Computed values

1. SiH<sub>2</sub>F<sub>2</sub>(a) → SiH<sub>2</sub>F(a) + F(a) on the Mo(321) facet: harmonic transition-state theory on r2SCAN+rVV10//rev-vdW-DF2 (remark: the same calculation in rev-vdW-DF2 missed its lab check on barriers; it probably has a faster way to split; further bonds break past the saddle) log10(k<sub>f</sub>/s⁻¹) at 200 °C 8.7, log10(k<sub>f</sub>/s⁻¹) at 300 °C 9.3, log10(k<sub>f</sub>/s⁻¹) at 400 °C 9.8, log10 of the reverse rate coefficient in s⁻¹ per surface site at 300 °C, for unit coverages of the reacting species -1.5, common logarithm of the reaction probability per molecule striking the surface from the gas at 300 °C 0.0
2. the reaction cyclo[C(CH(CH3)2)CH2CH2CH(CH3)CHCH]* → cyclo[C(CH(CH3)2)CH2CH2C(CH3)CHCH]* + H* on Ru(0001): harmonic transition-state theory on optB88-vdW//rev-vdW-DF2 (remark: the same calculation in rev-vdW-DF2 missed its lab check on barriers) log10(k<sub>f</sub>/s⁻¹) at 200 °C 7.2, log10(k<sub>f</sub>/s⁻¹) at 300 °C 8.4, log10(k<sub>f</sub>/s⁻¹) at 400 °C 9.2, log10 of the reverse rate coefficient in s⁻¹ per surface site at 300 °C, for unit coverages of the reacting species 6.7
3. on Ir(111), the step Ir(CH<sub>3</sub>NC(CH<sub>3</sub>)NCH<sub>2</sub>)(a) → Ir(a) + CH<sub>3</sub>NC(CH<sub>3</sub>)NCH<sub>2</sub>(a): harmonic transition-state theory on rev-vdW-DF2 (remark: this method missed its lab check on barriers) log10(k<sub>f</sub>/s⁻¹) at 200 °C 2.7, log10(k<sub>f</sub>/s⁻¹) at 300 °C 4.2, log10(k<sub>f</sub>/s⁻¹) at 400 °C 5.4, log10 of the reverse rate coefficient in s⁻¹ per surface site at 300 °C, for unit coverages of the reacting species 5.3
4. surface step Rh(C<sub>2</sub>H<sub>4</sub>)(acac)* → Rh(C<sub>2</sub>H<sub>4</sub>)* + acac* on the Rh(111) surface, acac: acetylacetonate: harmonic transition-state theory on optB88-vdW//rev-vdW-DF2 (remark: the same calculation in rev-vdW-DF2 missed its lab check on barriers) log10(k<sub>f</sub>/s⁻¹) at 200 °C 10.0, log10(k<sub>f</sub>/s⁻¹) at 300 °C 10.5, log10(k<sub>f</sub>/s⁻¹) at 400 °C 10.9, log10 of the reverse rate coefficient in s⁻¹ per surface site at 300 °C, for unit coverages of the reacting species 10.7